DFT results

| Compound | Symmetry | System | Method | Remark | Result |
|---|---|---|---|---|---|
| cubic ordered In0.25Al0.75As | P-43m, No. 215 | Na_Al defect, an ordered alloy | HSE06 | not converged with the cell's size | (0/−1) charge transition level above the VBM 0.52 eV; (0/−1) charge transition level below the CBM 1.63 eV; (−1/−2) charge transition level above the VBM 0.83 eV; (−1/−2) charge transition level below the CBM 1.32 eV |
| α-Al2O3 | R-3c | interstitial Pt, charge +4, atom: Al with 6 O at 1.77 to 2.07 Å, 2.4 Å from the defect | r2SCAN | metastable, as the same atoms form a lower defect | ground-state q_Bader(Al) 2.49 e; Al Bader charge variation ΔQ with respect to the perfect lattice -0.02 e |
| alpha-quartz SiO2 | P3221 | S on O's site next to Sn on Si's site, charge +1, spin 1/2, about C1 symmetry, nucleus: O with 2 Si at 1.62 to 1.63 Å, 3.02 Å from the atom with the most spin | PBEsol on HSE06 geometries | - | ¹⁷O isotropic hyperfine coupling constant -15.2 MHz; ¹⁷O dipolar hyperfine coupling T (A∥ = a_iso + 2T) -7.62 MHz; ¹⁷O NQCC -4.86 MHz; spin density integrated over the atom's Voronoi cell 0.051 electrons |
| diamond-cubic Ge | Fd-3m | Al on Ge's site next to N on Ge's site, in its lowest form at each charge | r2SCAN | - | (0/−2) charge transition level above the VBM 0.29 eV; d(ET − EV)/dp, 0/-2 level 25 meV/GPa; pressure coefficient of EC − ε(0/-2) 21 meV/GPa |
| reaction MoH2Cp2* + H* → MoHCp2* + H2* on Mo(110) precovered with 4.6 H per nm² | - | 1.75 nm² cell | RPBE//rev-vdW-DF2 | the clean surface was searched harder than the layer; only an estimate, as no saddle converged; the clean surface's cell may differ in width; the clean surface's value is doubtful | TS energy shift, covered minus clean surface, gas-referenced -0.50 eV |
| bare monoclinic HfO2(001) | - | surface Hf atom (bonded to 6 O; 0.9 Å below the adsorbate-free surface's top heavy atom) beside reacted SiH3(NiPr2) (split into C6H16NSi (on Hf and O) and H (on Hf)), coverage 0.95 per nm² | HSE06 ΔSCF on r²SCAN+rVV10 geometries | its lab check passed, but had no case like this; the surface is metastable, as it has a lower form; other products may be lower; less sure for a transition metal in a compound | ΔBE(Hf 4f7/2) vs. the substrate peak -0.04 eV |
| cubic zirconium(IV) carbide | Fm-3m, No. 225 | vacancy-mediated Cd diffusion, on C's site, paired with a vacancy of C | r2SCAN | - | net Bader charge of the Cd atom in the transition state -0.44 e; m_Cd at the TS 0 μB; V_rel (saddle point) 24.0 Å^3; shortest Cd–C separation in the transition-state geometry 2.31 Å; shortest Cd–Zr separation in the transition-state geometry 2.60 Å |
| zinc-blende GaAs | F-43m | Si on As's site next to a vacancy of As, net spin 1 μB at charge -1 and 0 μB at charge -2, in a metastable form at charge -1 | DD-r²SCAN | one charge is never the lowest (negative U); the pair isn't bound at some charges; such values missed their lab check | vertical absorption energy for exciting an electron from the defect at charge -2 to the conduction band 0.88 eV; vertical emission energy for radiative capture of a hole by the defect in charge state -2 0.46 eV |
| aluminium nitride | - | (V_N–Si_Al) defect complex, charge -3, spin 1/2, about Cs symmetry, nucleus: Al with 3 N at 1.91 to 1.93 Å and 1 Si at 2.33 Å, 2.33 Å from the atom with the most spin, mean of 2 alike | HSE06 | the isotropic part lacks core polarization | isotropic component of the aluminum-27 hyperfine interaction 90.5 MHz; ²⁷Al dipolar hyperfine coupling b (A∥ = a_iso + 2b) 8.88 MHz |
| MoC | P-6m2 | interstitial Au | r2SCAN | not checked against measurements; it pushes an atom of C off its site | solution energy of Au relative to bulk Au 11.45 eV |
| amorphous In-Ga-Zn oxide (In:Ga:Zn = 3:2:1) | - | O atom (bonded to 1 In, 1 Ga and 1 Zn at 1.86 to 2.11 Å), defect-free, quenched sample 3 | HSE06 on r²SCAN geometries | such values missed their lab check; a learned potential made the glass | ¹⁷O quadrupolar coupling constant C_Q 6.94 MHz |
| Sb adatom on W(110) | - | - | transition-state theory on RPBE with r²SCAN+rVV10's prefactor | the same calculation in r2SCAN+rVV10 missed its lab check on barriers | jump rate per path along the easiest diffusion direction at 25 °C 170 s⁻¹; jump rate per path along the easiest diffusion direction at 100 °C 18000 s⁻¹; jump rate per path along the easiest diffusion direction at 250 °C 3.6e+06 s⁻¹; jump rate per path along the easiest diffusion direction at 400 °C 7e+07 s⁻¹ |
| amorphous oxide with a metal composition of In:Ga:Zn = 2:1:3 | - | Zn atom (with a share of the trapped electrons; neighbours O at 1.93, 2.00 and 2.01 Å; nearest metal In at 2.52 Å; 1.86 Å from the defect) at an O vacancy (charge 0; the missing O was bonded to 3 In and 1 Zn; nearest metals In at 1.7 Å, Zn at 1.9 Å, In at 2.5 Å, In at 2.6 Å and In at 3.2 Å) | HSE06 ΔSCF on r²SCAN geometries | not checked against measurements; a learned potential made the glass; includes a lasting rearrangement of the glass | Zn 2p BE shift vs. mean Zn BE of the defect-free film -0.02 eV |
| the transition state of the gas-phase ligand exchange SiH2I2 + SiF4 → SiHFI2 + SiHF3 | - | singlet path | ωB97X-D3(BJ) | - | imaginary-mode wavenumber (magnitude) 161 cm-1; Si–Si distance (additional bond between the reactants) 2.76 Å; silicon–silicon Mayer bond order for the additional bond joining the two reactants 0.17; Hirshfeld fragment charge (first reactant) 0.08 e |
| GaP | F-43m | Si on P's site at the P core of the 30° Shockley partial, Burgers vector 1/6⟨112⟩, line along ⟨110⟩, glide plane (111), core structure: glide set, with its core atoms paired along the line, one defect per 15.4 Å of line | r2SCAN | - | nearest-neighbor distance of Si at the dislocation core, charge state -1 2.32 Å; Löwdin charge on Si at the dislocation core in charge state -1 0.05 e; distance from the dislocation core center to the most stable site, q = -1 0.8 Å; excess Voronoi volume of its most stable site in the clean dislocation core, for charge state -1 1.3 % |
| cubic trimolybdenum silicide | Pm-3n, No. 223 | Cr3Si-type structure, in tension along [100], other stresses relaxed | PBEsol | - | σ_true (tension, ε = 15%) 35.7 GPa; σ_true (tension, ε = 17.5%) 37.4 GPa |